| compound | space group | system | functional | remark | result |
|---|---|---|---|---|---|
| Si2N2O | Cmc21 | B on Si's site next to interstitial H, charge +1, spin 1/2, about C1 symmetry, nucleus: O with 1 B at 1.43 Å and 1 Si at 1.64 Å, 2.45 Å from the atom with the most spin | DFT-HSE06 | - | site-projected net spin of p character (PAW sphere) 0.035 electrons |
| InGaZnO4 in a low-density amorphous state at 4.75 g/cm³ | - | In atom (neighbours O at 2.11, 2.12, 2.14, 2.14 and 2.36 Å; nearest metal Ga at 3.03 Å; 5.39 Å from the defect) at an O vacancy holding one H (charge 0; as H on metal; the missing O was bonded to 1 In, 1 Ga and 1 Zn; nearest metals Zn at 1.7 Å, Ga at 1.9 Å, In at 2.8 Å, Ga at 3.2 Å and Zn at 3.7 Å) | HSE06 on r2SCAN geometries | not checked against measurements; a learned potential made the glass; it may ionize in a larger cell; this method's Ga and In couplings were 30 to 70% too small in two measured radicals; the isotropic part lacks core polarization; this form is never the stable one in HSE06 | ¹¹⁵In isotropic hyperfine coupling constant 363 MHz; ¹¹⁵In A-tensor principal value (smallest by absolute value) 356 MHz; principal hyperfine parameter Aii of ¹¹⁵In (second largest in magnitude) 356 MHz; ¹¹⁵In HFCC (largest-magnitude principal component) 377 MHz |
| gaseous tetrakis(ethylmethylamido)hafnium (Hf(NEtMe)4) | - | N atom (bonded to 2 C and Hf; one of 4 alike), isolated molecule | RPBE ΔSCF on r2SCAN+rVV10 geometries | its lab check passed, but lacked some of these elements | N 1s photoelectron peak position on a vacuum-referenced binding-energy scale calibrated with one experimental line 402.70 eV; N 1s BE shift from N with 3 bonded H neighbors in NH3 vapor -2.82 eV |
| α-cristobalite SiO2(101) with 4.9 F per nm² | - | etch step (*O)3SiF + CF3(g) → (*O)2SiF• + *OCF3 (CF3• breaking the Si-O back bond, from the O side), 1.63 nm² cell | r2SCAN+rVV10 | this method missed its lab check on barriers; other bonds change too; semilocal DFT tends to lower or remove radicals' barriers | reverse activation energy 2.42 eV |
| isolated system of one neutral rubidium atom and one neutral lutetium atom | - | lowest electronic state found, relative to the separate atoms | scalar-relativistic PBE0 | not checked against measurements | energy relative to the separated atoms at R = 1.4 Å 45.39 eV; energy relative to the separated atoms at R = 1.5 Å 32.00 eV; energy relative to the separated atoms at R = 1.6 Å 22.70 eV; energy relative to the separated atoms at R = 1.8 Å 11.74 eV; energy relative to the separated atoms at R = 2 Å 6.234 eV; energy relative to the separated atoms at R = 2.2 Å 3.378 eV |
| a free-standing (011) film of 8 cation layers cut from polar orthorhombic (Pca21) HfO2 | - | polar axis c, in-plane lattice relaxed, with areas as cut, bare, faces named by its polarization as cut | HSE06 on r2SCAN+rVV10 geometries | not checked against measurements; the film left that phase as it relaxed, and what it became depends on the search; the k-mesh can miss a band edge | IE (positive polar face) 7.58 eV; ionisation energy at the polarisation's negative face 7.58 eV; EA (positive polar face) 1.77 eV; Eea (negatively polarised face) 1.77 eV; calculated energy band gap (counting any surface states) 5.81 eV |
| CuBe | Pm-3m, cubic | antiphase domain boundary on (112), with a shift of 1/2[11-1] | RPBE on r2SCAN geometries | the same calculation in r2SCAN missed its lab check | fault energy per unit area 330 mJ/m² |
| cobalt solute at the Σ7 CSL symmetric tilt boundary (321)[-111] in fcc copper | - | one solute atom per 0.96 nm² | DFT-PBEsol | the same calculation in r2SCAN missed its lab check | E_seg,min (from a bulk Cu substitutional site, negative if bound) 0.00 eV |
| monoclinic Hf0.5Zr0.5O2 (P21/c) with uncompensated O vacancies on 1.56% of O sites | - | clamped to the polar phase's (001) plane at +2% biaxial strain, in its own lowest orientation, one quasi-random Hf16Zr16O63 cell | DFT-PBEsol | not checked against measurements | average clamped static dielectric constant 19.2; static relative permittivity perpendicular to the film, strain fixed, long and twofold axes in-plane 22.2; average ion-clamped dielectric constant ε∞ 5.30; lowest principal static κ at fixed strain 16.1; intermediate principal static κ at fixed strain 19.4; maximum principal static dielectric constant, strain-clamped 22.2 |
| bare W(110) surface | - | H2O adsorbed on a full inhibitor layer of 2,2,6,6-tetramethyl-3,5-heptanedione (enol) (bound by Hthd → C11H19O2* + ½ H2; 1.3 per nm²), 1.48 nm² cell | RPBE//r2SCAN+rVV10 | r2SCAN+rVV10 missed its lab check on layers' densities and losses | adsorption energy of the intact molecule, negative when bound 0.00 eV |
| AlN:Zn (layered hexagonal, planarity enforced, Zn = 12.5% of cations, compensating V_N = 4.17% of N sites) | - | stress-free, one quasi-random Al42Zn6N46 cell | HSE06 on r2SCAN+rVV10 geometries | this method missed its lab check | calculated energy band gap (counting any defect levels) 1.20 eV |
| bare Mo(110) surface | - | reaction TiCl4 → TiCl2* + Cl* + Cl* (in which further bonds part too), 1.12 nm² cell | rev-vdW-DF2//r2SCAN+rVV10 | not checked against measurements; other bonds change too | energy change of reaction from isolated reactants to adsorbed products -3.77 eV |
| interstitial O in a stack of orthorhombic Hf0.5Zr0.5O2 between TiN(111) electrodes | - | 1.2 Å from the electrode's outer plane at interface 2, 6.3×10¹³ per cm² | DFT-HSE06 | one site in one model; run without spin | Bader electron transfer from the defect to the electrode -0.83; qB(O), the net Bader charge -1.42 e |
| CH2C(CH)OH on Rh(111) | - | - | rev-vdW-DF2 | - | d_min(C–Rh), adsorbate C to surface Rh 2.01 Å; r_max(C–H), adsorbate-internal bonds 1.12 Å; maximum C-C bond length within the adsorbate 1.47 Å; intra-adsorbate C–O bond length 1.37 Å; intra-adsorbate O–H bond length 0.98 Å |
| free-standing (0001) film of 4 cation layers cut from layered hexagonal (P63/mmc) ZnO | - | indexed on a 3.4 × 3.4 × 4.4 Å cell, bare | r2SCAN+rVV10 | not checked against measurements; the k-mesh can miss a band edge | bulk-referenced electron affinity (average of the two surfaces) 4.29 eV |
| 4H-carborundum | P63mc, hexagonal | zirconium dopant on a carbon site (Zr(C)), 4H polytype, quasi-cubic (k) C site, charge +1, 1 unpaired electron, Zr relaxed off the site, no free-carrier scattering, 1e20 defects/cm³ | r2SCAN + T-matrix and Boltzmann transport | this method missed its lab check on dopants that give free carriers; the defect's scattering is probably a little low; leaves out scattering by the defect's spin or reorientation | lattice thermal conductivity perpendicular to the c axis at room temperature 136 W/(m·K); κL ∥ c at room temperature 128 W/(m·K) |